Calculated properties

r²SCAN predicts that Nowotny chimney-ladder Tc₄Si₇ has a mean electron effective mass of 1.60 m_e.
r²SCAN gives Ba₃AgZn₂ (P4/mmm) an electrons per atom (filled shells, Ba 5p) of 6.0, a band centre from the Fermi level (filled shells, Ba 5p) of -14.21 eV, an electrons per atom (filled shells, Ag 4d) of 9.9, a band centre from the Fermi level (filled shells, Ag 4d) of -4.84 eV, an electrons per atom (filled shells, Zn 3d) of 10 and a band centre from the Fermi level (filled shells, Zn 3d) of -7.20 eV.
r²SCAN gives Hf₃FeSn (P2₁/m) a volume of 20.2 Å³/atom.
r²SCAN predicts that La2Cu3Si5 (Ibam) has a states at the Fermi level of 0.28 per eV per atom.
r²SCAN predicts that NiBi (Cmcm) has an interband ε2 (3 eV) of 20 and an interband ε2 (5 eV) of 8.0.
r²SCAN predicts that Ni₉Zn₂Ge (P4/mmm) has a mean Bader charge (Ni) of -0.10 e, a mean Bader charge (Zn) of 0.32 e and a mean Bader charge (Ge) of 0.22 e.
r²SCAN gives LaCuPO (P4/nmm) a width of hyperbolic range of 1.08 eV and a mean interband ε2 from 800 to 2500 nm of 1.6.
r²SCAN predicts that Mg₃Pd₂Sn (P4/mmm) has a mean Bader basin volume (Mg) of 6.2 Å³, a mean Bader basin volume (Pd) of 28.4 Å³ and a mean Bader basin volume (Sn) of 34.2 Å³.
r²SCAN predicts that Ba2La2MgTi3O12 (R-3m) has a quadrupole coupling size (La) of 34.6 MHz, a highest NQR line (La) of 7.42 MHz, a field gradient Vzz (Mg) of 0.59 ×10²¹ V/m², a field gradient's asymmetry (Mg) of 0.00, a quadrupole coupling size (Mg) of 2.85 MHz and a highest NQR line (Mg) of 0.855 MHz.
r²SCAN predicts that PbAl₂O₅ (Cmcm) has an electron mass (along c) of 0.28 m_e, an electron mass (along a) of 0.50 m_e and an electron mass (along b) of 0.53 m_e.
r2SCAN+U+rVV10 predicts that Rb₂SrMnBr₆ (Fm-3m) has a distance to the next valence band of its spin of 0.00 eV.
r2SCAN+rVV10 gives In₃NpCl₇ (Cm) a sizes of spin moments (with spin-orbit coupling, Np) of 2.75 μB and a net spin moment (with spin-orbit coupling) of 2.88 μB per formula unit.
r²SCAN gives La₂Ni₄ZnSn₃ (P-4m2) a field gradient Vzz (La) of -2.79 ×10²¹ V/m², a field gradient's asymmetry (La) of 0.09, a quadrupole coupling size (La) of 13.9 MHz, a highest NQR line (La) of 2.97 MHz, a field gradient Vzz (Zn) of 3.49 ×10²¹ V/m² and a field gradient's asymmetry (Zn) of 0.00.
HSE06 gives Y₆Si₂Te₃S (C2/m) a calculated band gap with spin-orbit coupling of 0.00 eV.
r²SCAN predicts that La₅Mg₈Ge₈ (C2/m) has a resistivity times mean free path along worst axis of 142 ×10⁻¹⁶ Ω m².
r²SCAN predicts that Nb₃W₃Mo₂ (Immm) has a plasma frequency of 7.06 eV, a rms Fermi velocity of 8.18 ×10⁵ m/s, a resistivity times mean free path of 8.68 ×10⁻¹⁶ Ω m², a lowest plasma frequency of 6.25 eV, a highest plasma frequency of 7.47 eV and a resistivity times mean free path along best axis of 7.95 ×10⁻¹⁶ Ω m².
r²SCAN predicts that SrCa₃U₂N₆ (C2/m) has a mean electron effective mass of 0.98 m_e.
r2SCAN+SOC predicts that TaOF3 (Cmcm) has a valence spin splitting of 0.00 meV, a valence spin splitting coefficient α of 0.00 eV Å, a conduction spin splitting of 0.00 meV and a conduction spin splitting coefficient α of 0.00 eV Å.
r²SCAN gives ThIrAl (P-62m) an absorption of a small sphere in water (400 to 700 nm) of 13 μm²/μm³ and an absorption of a small sphere in water (700 to 1350 nm) of 5.4 μm²/μm³.
r2SCAN+rVV10 gives PtBr (R-3m) a distance to the next valence band of 0.85 eV.
r²SCAN gives CsRbK2Sb2O5 (Cm) a mean electron effective mass of 1.80 m_e.
r2SCAN shifted to the HSE06 gap gives Tl₃TbAs₂O₆ (P-3m1) (remark: 4f levels left out) an onset of direct absorption at 1 per μm of 3.60 eV, a calculated onset above band gap of 0.10 eV, an onset of direct absorption at 10 per μm of 4.01 eV, a direct absorption at 589 nm of 0.00 per μm and an efficiency of an ideal solar cell 0.5 μm thick by direct absorption of 0.9 %.
r²SCAN predicts that La11Ni4Al9 (Cmmm) has a states at the Fermi level of 0.59 per eV per atom.
r2SCAN+rVV10 gives YInSe₃ (R3m) a formation energy of -1.41 eV/atom.